V_O–F complex near the a-La2O3/a-SiO2 interface, 1.8 Å into the a-La2O3 from interface 1; r2SCAN (remark: one site in one model; a lower electronic state wasn't relaxed; not checked against measurements); detachment energy of fluorine as a free atom, with the charge state staying at 0: 7.47 eV; energy released on binding a free F atom, with the Fermi level at the conduction-band minimum of amorphous La2O3: 7.63 eV
Al on Ga's site with added F near the interface of amorphous HfO2 on amorphous InGaZnO4, 1.0 Å into the amorphous InGaZnO4 from interface 1; HISS (remark: one site in one model; the passivant doesn't stay bonded at the defect; includes a wider rearrangement of the stack; not checked against measurements); detachment energy of fluorine as a free atom, with the charge state staying at 0: 2.09 eV; energy gain on capture of a free F atom (positive if bound), Fermi level at the a-InGaZnO4 valence band maximum: 5.06 eV; F binding energy with EF at midgap of a-InGaZnO4 (free-atom reference, positive = bound): 3.28 eV
near-interface V_O plus F for SiO2 on Si(001) (interface model 3), 5.6 Å into the a-SiO2 from interface 1; HSE06 (remark: one site in one model; not checked against measurements); detachment energy of fluorine as a free atom, with the charge state staying at 0: 4.38 eV; Eb vs. free F atom (EF = EV of Si, positive if bound): 5.40 eV; BE relative to gas-phase atomic F (EF = (EC + EV)/2 of Si, positive = favorable binding): 4.84 eV; binding energy Eb with respect to a free F atom (EF at the Si CBM, Eb > 0 if bound): 4.38 eV
N dangling bond (backed by two Si) with added F near the interface of Si3N4 on the polar faces of Al0.25Ga0.75N, a-Si3N4, 3.3 Å from interface 1 on metal-polar Al0.25Ga0.75N(0001); HISS (remark: one site in one model; the site was built around H, so may be tight; a lower structure may be missing; a nearby site is lower; a lower state of another sort isn't counted; not checked against measurements); detachment energy of fluorine as a free atom, with the charge state staying at 0: 2.37 eV; binding energy with respect to free atomic fluorine (positive if favorable) for a Fermi level at the Al0.25Ga0.75N valence band edge: 1.88 eV
O vacancy with added F near the interface of amorphous SiO2 on β-Ga2O3(-201), 1.0 Å from interface 1 on the β-Ga2O3 side; r2SCAN (remark: one site in one model; not checked against measurements); detachment energy of fluorine as a free atom, with the charge state staying at +1: 6.43 eV; detachment energy of fluorine as a free atom, with the charge state staying at 0: 4.66 eV; binding energy (positive if bound) relative to a free F atom (Fermi level at the VBM of β-Ga2O3): 4.75 eV; binding energy (positive if bound) relative to a free F atom (Fermi level at mid-gap of β-Ga2O3): 6.26 eV; binding energy (positive if bound) relative to a free F atom (Fermi level at the CBM of β-Ga2O3): 4.81 eV
V_O–F pair near the Al2O3/GaN(0001) heterointerface, 1.1 Å into amorphous Al2O3 from interface 1 (Ga face, (0001), of GaN); HISS (remark: one site in one model; not checked against measurements); detachment energy of fluorine as a free atom, with the charge state staying at 0: 5.58 eV
V_N–F pair near the SiO2/GaN(1-100) heterointerface, in the GaN, 0.5 Å away from interface 1; HSE06 (remark: one site in one model; the defect moves or rebonds away from this site; includes a wider rearrangement of the stack; not checked against measurements); binding energy with respect to free atomic fluorine (positive if favorable) for a Fermi level at the GaN valence band edge: 2.34 eV; BE w.r.t. free F atom (positive = bound, midgap EF in GaN): 3.94 eV
N dangling bond (backed by two Si) with added F near the interface of Si3N4 on the polar faces of GaN, 2.7 Å into amorphous Si3N4 from interface 1 (Ga face, (0001), of GaN); HISS (remark: one site in one model; the site was built around H, so may be tight; a lower structure may be missing; the passivant doesn't stay bonded at the defect; the defect moves or rebonds away from this site; not checked against measurements); detachment energy of fluorine as a free atom, with the charge state staying at -1: 2.21 eV; BE w.r.t. free F atom (positive = bound, midgap EF in GaN): 2.21 eV; binding energy with respect to free atomic fluorine for a Fermi level at the GaN conduction-band edge (positive means favourable): 3.91 eV
(V_O + F) complex near the SiO2/Si0.75Ge0.25(110) interface with Si0.75Ge0.25 coherently strained to Si, 0.3 Å into the a-SiO2 from interface 1; r2SCAN (remark: one site in one model; not checked against measurements); detachment energy of fluorine as a free atom, with the charge state staying at 0: 4.08 eV; binding energy with respect to free atomic fluorine (positive if favorable) for a Fermi level at the Si0.75Ge0.25 valence band edge: 4.45 eV; BE w.r.t. free F atom (positive = bound, midgap EF in Si0.75Ge0.25): 4.17 eV; binding energy with respect to free atomic fluorine for a Fermi level at the Si0.75Ge0.25 conduction-band edge (positive means favourable): 4.23 eV
•In≡P2O dangling bond with an added F, near the HfO2/InP(001) interface with In termination, depth 1.0 Å in InP from interface 2, between its lower cation-terminated (001) face and HfO2; r2SCAN (remark: one site in one model; the site was built around H, so may be tight; a lower structure may be missing; the passivant also bonds to other atoms; its depth differs with its charge; not checked against measurements); detachment energy of fluorine as a free atom, with the charge state staying at +1: 2.86 eV
an N vacancy with added F near the interface of Al2O3 on Al0.25Ga0.75N(0001), 4.0 Å into the Al0.25Ga0.75N from interface 1, the Ga face, (0001), of Al0.25Ga0.75N against Al2O3; HSE06 (remark: one site in one model; not checked against measurements); detachment energy of fluorine as a free atom, with the charge state staying at +2: 6.86 eV; detachment energy of fluorine as a free atom, with the charge state staying at +1: 4.68 eV; detachment energy of fluorine as a free atom, with the charge state staying at 0: 5.78 eV; binding energy with respect to free atomic fluorine (positive if favorable) for a Fermi level at the Al0.25Ga0.75N valence band edge: 6.25 eV; BE w.r.t. free F atom (positive = bound, midgap EF in Al0.25Ga0.75N): 5.60 eV; binding energy with respect to free atomic fluorine for a Fermi level at the Al0.25Ga0.75N conduction-band edge (positive means favourable): 5.63 eV
•As≡Ga2Al dangling bond with an added F, near the Al2O3/GaAs(001) interface with As termination, 1.0 Å inside GaAs from interface 2, where its bottom As-terminated (001) surface meets Al2O3; HSE06 (remark: one site in one model; the site was built around H, so may be tight; a lower structure may be missing; the passivant also bonds to other atoms; not checked against measurements); binding energy with respect to free atomic fluorine (positive if favorable) for a Fermi level at the GaAs valence band edge: 2.83 eV
near-interface Ga dangling bond (three As neighbours) with an extra F, HfO2 on GaAs(110), 0.9 Å inside GaAs from its lower (110) interface with HfO2 (interface 2); HSE06 (remark: one site in one model; the site was built around H, so may be tight; a lower structure may be missing; the passivant also bonds to other atoms; not checked against measurements); detachment energy of fluorine as a free atom, with the charge state staying at 0: 5.35 eV; binding energy with respect to free atomic fluorine (positive if favorable) for a Fermi level at the GaAs valence band edge: 4.23 eV; BE w.r.t. free F atom (positive = bound, midgap EF in GaAs): 4.86 eV; binding energy with respect to free atomic fluorine for a Fermi level at the GaAs conduction-band edge (positive means favourable): 5.24 eV